Computed values

Cd2Hg2Te5Zn (C2, No. 5) / hybrid DFT (HSE06) / calculated band gap: 1.0 eV
Mg2Ga2Te5 (P-3m1) / hybrid DFT (HSE06) / calculated band gap: 0.8 eV